First-principles data

O4 Rh1 V1 (Pnc2, orthorhombic) by r2SCAN → energy above the convex hull of competing phases 12 meV/atom
Ba2 Ga1 Ge2 Na2 (C2/m, monoclinic) by r2SCAN → enthalpy of formation -0.44 eV/atom
Ag3 Hf1 O5 Rh1 (Cc, monoclinic) by r2SCAN → calculated smallest valence-to-conduction band separation at the same k-point 1.35 eV
Hf4S5 (Pmn21), no spin by r²SCAN+rVV10 → mass density 8.77 g/cm³, cohesion energy 6.42 eV/atom, total density of states (TDOS) at E_F 0.247 per eV per atom
Mn1 Mo1 O6 Sr2 (P21/c, monoclinic) by r2SCAN → enthalpy of formation -2.68 eV/atom
Ca3 O5 Si1 (P63mc, hexagonal) by r2SCAN → enthalpy of formation -3.27 eV/atom; vs expt.: Ca3 O5 Si1 (phase not stated): formation enthalpy = -692.3 kcal/mol (298 K)
epsilon-NbN (P63/mmc), (10-11) surface by r2SCAN → surface energy σ 1.54 J/m2
Cr1 Nb1 Pt5 (I4/mmm, tetragonal) by r2SCAN (remark: the magnetic order is undecided) → highest magnetic moment on any atom 3.19 μB, saturation magnetic polarisation J_s 0.18 T, unsigned degree of spin polarisation at E_F 28 %, energy of the lowest non-ferromagnetic order relative to the ferromagnetic state -211 meV per magnetic atom
defect chalcopyrite HgGa2Se4 (I-4) by HSE06 → calculated band gap 1.90 eV; vs expt.: band gap = 1.95 eV (300 K, unpolarized, optical absorption)
B8 Zr1 (P-3m1, trigonal) by r2SCAN → mass density 3.74 g/cm³, energy above the convex hull of competing phases 187 meV/atom, cohesion energy 6.30 eV/atom, total density of states (TDOS) at E_F 0.14 per eV per atom
B2 Mg1 O4 (Cmce, orthorhombic) by r2SCAN → G 131 GPa, Young's modulus 309 GPa
As14 Cr1 Cs10 I2 O4(1 0 -1) (P1, triclinic), non-spin-polarized by r²SCAN+rVV10 (remark: perhaps lowered by a distortion) → surface energy σ 0.22 J/m2
Co1 Fe2 Ni1(1 1 0) (Fm-3m, cubic) by r2SCAN → WF 4.76 eV
C4 Cr1 Sc3 (Immm, orthorhombic) by r2SCAN → bulk modulus B 174 GPa
Co3Zn4 (R-3m), double counting: fixed, bands: r2scan, kelvin: 600 by r²SCAN+DMFT at 600 K with a fixed double counting, paramagnetic → E_g (DMFT, paramagnetic) 0.0 eV, largest long-time local moment (z component, paramagnetic DMFT) 0.54 μB, largest unscreened (instantaneous) local moment along one axis within DMFT 1.48 μB
Ag2IrWO6 (C2) by r2SCAN → V/N 13.6 Å3/atom
Al2 Ba1 O7 Sb2 (R32, rhombohedral) by r2SCAN → enthalpy of formation -2.55 eV/atom
YFe3Co2 (P6/mmm) by r²SCAN with spin-orbit coupling in second variation → μ_orb of the most magnetic atom (r2SCAN) 0.046 μB
ScSBr (Pmmn) by HSE06 → calculated smallest valence-to-conduction band separation at the same k-point 3.11 eV
As2PoSe2 (R-3m) by r²SCAN+D4 → bulk modulus B 32 GPa
BaSrTiF6 (P2/c) by r²SCAN+U → mass density 4.25 g/cm³, energy above the convex hull of competing phases 70 meV/atom
Ag1 C1 Pt1 (P3m1, trigonal) by r2SCAN → magnetization M 0.00 μB/atom
Au1 Bi1 In2 (R-3m, rhombohedral) by r²SCAN+rVV10 → V/N 26.4 Å3/atom
As1 Ca1 K8 O24 Re1 Sr1 W4 (P1, triclinic) by GW (G0W0 from r²SCAN) → calculated band gap 6.08 eV
RbK2NbSe4 (I-42m) by HSEsol → magnetization M 0.00 μB/atom
Al8 Co2 Fe3(1 0 0) (I-43m, cubic) by r2SCAN → surface energy σ 1.59 J/m2
Mg3B7O13Cl (F-43c), (111) surface by r2SCAN (remark: perhaps lowered by a distortion) → surface energy σ 1.51 J/m2
Hf3GeO8 (I-42m) by r2SCAN → mass density 9.43 g/cm³, cohesion energy 7.11 eV/atom
C5 Nb1 Zr5 (C2/m, monoclinic) by PBEsol+DMFT at 600 K with a fixed double counting, paramagnetic → E_g (DMFT, paramagnetic) 0.0 eV, DMFT mass renormalization 1.00, Sommerfeld coefficient γ per formula unit from DMFT 7.8 mJ/(mol K²), largest unscreened (instantaneous) local moment along one axis within DMFT 1.65 μB, largest long-time local moment (z component, paramagnetic DMFT) 0.00 μB
B2 Mg2 Rh5 V1(1 1 0) (P4/mbm, tetragonal) by r2SCAN → surface energy σ 2.23 J/m2
La2FeS4 (I-4m2) by r²SCAN+rVV10 → V/N 23.7 Å3/atom
Co3 Cu1 Ga2 Ti2 (Pn-3m, cubic) by PBEsol → enthalpy of formation -0.47 eV/atom